{"formula": "MnCo₂Ge", "sg": "No. 139", "xc": "DFT-HSE06", "mean atomic volume [Å³ per atom]": 11.8}
{"formula": "Zr₃Ir₄", "sg": "No. 148", "case": "Zn substitutional on Ir (14-fold site), 1 of 16 replaced", "xc": "MACE-MPA-0 (machine-learned potential)", "ΔE_sub [eV]": -0.36}
{"formula": "Ti₂ZnN", "sg": "No. 194", "case": "Hg substitutional on Zn, 25% Hg doping", "xc": "LDA (VWN)", "near-Fermi-level density of states (DOS, window half-width ≈ 0.4 eV) [states/eV per atom]": 0.563}
{"formula": "Re₂SSe₂Te", "sg": "No. 2", "case": "free-standing 2D crystal, thickness 1 layer", "xc": "rVV10", "remark": "doubtful", "conduction-band effective mass [mₑ]": 4.82}
{"formula": "Ti₈TaW₂₇", "sg": "No. 156", "xc": "DFT-PBEsol", "near-Fermi-level density of states (DOS, window half-width ≈ 0.4 eV) [states/eV per atom]": 0.731}
{"formula": "Ba₇F₁₂Cl₂", "sg": "No. 174", "case": "neutral F vacancy (next to 4 Ba and 5 F), 42 atoms/cell", "xc": "DFT-PBEsol", "net μ_spin per cell [μB]": 1, "largest local spin magnetic moment μ_spin [μB]": 0.043}
{"formula": "CdGa₄P₄Se", "sg": "No. 8", "xc": "SCAN", "calculated band gap [eV]": 1.60}
{"formula": "In3AlP4", "sg": "R-3m", "case": "(11-20) surface, 5.7 Å film", "xc": "DFT-HSE06", "remark": "doubtful: it includes the strain energy of another functional's geometry", "surface energy γ [J m-2]": 0.83}
{"formula": "CuHfP₂", "sg": "No. 129", "xc": "DFT-PBEsol", "lowest optical-branch frequency at the BZ center (negative for an imaginary mode) [cm^-1]": 70.40}
{"formula": "SnTeS₄", "sg": "No. 12", "case": "free-standing 2D crystal, 3 ML", "xc": "HSE06+D3", "electron affinity (EA) [eV]": 4.90}
{"formula": "Pt₃TeS₂Se₃", "sg": "No. 8", "case": "neutral S antisite on the Se site (site 3 of 3), 27-atom cell, chemical potentials of the pure elements", "xc": "rev-vdW-DF2", "remark": "doubtful: it includes the strain energy of another functional's geometry", "energy of formation [eV]": -0.24}
{"formula": "spinel CdIn2O4", "sg": "Fd-3m", "case": "Mg substituting for In, 6.25% Mg", "xc": "DD-RSH-CAM", "calculated max. energy gap near E_F [eV]": 2.082, "calculated highest occupied to lowest unoccupied eigenvalue gap [eV]": 1.343, "net μ_spin per cell [μB]": 1, "largest local spin magnetic moment μ_spin [μB]": 0.153}
{"formula": "TiNb₃C₂As₂", "sg": "No. 156", "xc": "PET-MAD-S 1.6 (machine-learned potential)", "elastic constant C44 [GPa]": 149.7, "Hill-averaged Poisson ratio": 0.238, "longitudinal sound speed in the polycrystalline material [km s⁻¹]": 6.722, "polycrystalline transverse sound velocity [km s⁻¹]": 3.942, "θ_D from the mean sound velocity [K]": 538.7}
{"formula": "BaFeRhP₂ (100)", "sg": "No. 119", "case": "3.8 Å thick layer", "xc": "DFT-PBEsol", "WF [eV]": 4.42}
{"formula": "MgGa₅O₈", "sg": "No. 216", "case": "N substitutional on O (next to 4 Ga), 6.25% N doping", "xc": "DFT-HSE06", "near-Fermi-level density of states (DOS, window half-width ≈ 0.4 eV) [states/eV per atom]": 0.041}
{"formula": "CrAu₁₂In₃", "sg": "No. 123", "case": "neutral interstitial O, 32-atom cell, chemical potentials of the pure elements", "xc": "DFT-PBEsol", "energy of formation [eV]": 0.39}
{"formula": "Hf₃Zr₂TaN₆", "sg": "No. 156", "case": "neutral Ta antisite on the Hf site (site 3 of 3), 48-atom cell, chemical potentials of the pure elements", "xc": "DFT-r2SCAN", "remark": "doubtful", "energy of formation [eV]": 1.47}
{"formula": "LaAgZn₂ (100)", "sg": "No. 62", "case": "10.5 Å thick layer", "xc": "BLYP", "remark": "doubtful: it includes the strain energy of another functional's geometry", "surface energy γ [J m-2]": 0.84}
{"formula": "Lu₅Sn₃O", "sg": "No. 69", "xc": "DFT-r2SCAN", "unit cell dimension a [Å]": 11.28, "lattice constant b [Å]": 11.29, "c-axis lattice parameter [Å]": 13.48}
{"formula": "Ge₃Si", "sg": "No. 156", "case": "As substitutional on Si (site 1 of 4), 1 of 12 replaced", "xc": "DFT-r2SCAN", "calculated highest occupied to lowest unoccupied eigenvalue gap [eV]": 0.000}
{"formula": "D019 MoCo₃", "case": "Bi substitutional on Co, 1 of 18 replaced", "xc": "DFT-r2SCAN", "remark": "doubtful", "near-Fermi-level density of states (DOS, window half-width ≈ 0.4 eV) [states/eV per atom]": 0.812, "spin polarization near E_F [%]": 8.74, "net μ_spin per cell [μB]": 10.27, "largest local spin magnetic moment μ_spin [μB]": 1.185}
{"formula": "LaPbO2Cl", "sg": "P21/m", "case": "Ba substituting for La, 1 in 6", "xc": "DFT-PBEsol", "ΔE_sub [eV]": 3.32}
{"formula": "BaPd₅Au₇", "sg": "No. 44", "case": "Pt substitutional on Pd (next to 7 Au and 3 Pd), 10% Pt doping", "xc": "DFT-PBEsol", "near-Fermi-level density of states (DOS, window half-width ≈ 0.4 eV) [states/eV per atom]": 0.501}
{"formula": "Cr8Rh", "sg": "I4/mmm", "xc": "DFT-r2SCAN", "unit cell dimension a [Å]": 8.594, "c-axis lattice parameter [Å]": 2.849}